[MACE-MPA-0 (machine-learned potential)] InScN2(110) surface (#123), 6.9 Å slab: surface energy = 1.01 J m-2
[DFT-r2SCAN] Ti3Ag (Pm-3m), (111) surface, 7.0 Å film: surface energy = 1.87 J m-2
[DFT-PBE] β-NbNO(001) surface, 5.1 Å slab (remark: doubtful: it includes the strain energy of another functional's geometry): surface energy = 1.09 J m-2
[DFT-PBE] rock-salt HfN (Fm-3m), (110) surface, 9.5 Å film (remark: doubtful: it includes the strain energy of another functional's geometry): surface energy = 2.62 J m-2
[DFT-PBE] scheelite-type WPbO4(001) surface, 6.1 Å slab: surface energy = 0.21 J m-2
[DFT-PBEsol] ReVB4(11-20) surface (#187), 5.7 Å slab: surface energy = 3.66 J m-2
[MACE-MPA-0 (machine-learned potential)] B2 InPd(110) surface, 6.9 Å slab: surface energy = 0.67 J m-2
[r²SCAN+D4] In3NP2(11-20) surface (#156), 7.9 Å slab: surface energy = 0.65 J m-2
[r²SCAN+D3(BJ)] AlGa4P5(100) surface (#44), 7.8 Å slab (remark: doubtful: it includes the strain energy of another functional's geometry): surface energy = 1.07 J m-2
[DFT-PBEsol] Cu4NbTi(110) surface (#38), 7.7 Å slab: surface energy = 2.18 J m-2
[rigid-ion Morse (force field)] Al4GeO8(001) surface (#12), 22.9 Å slab: surface energy = 2.42 J m-2
[r²SCAN+rVV10] Al2Ge2O7(001) surface (#15), 9.1 Å slab (remark: doubtful: it includes the strain energy of another functional's geometry): surface energy = 1.49 J m-2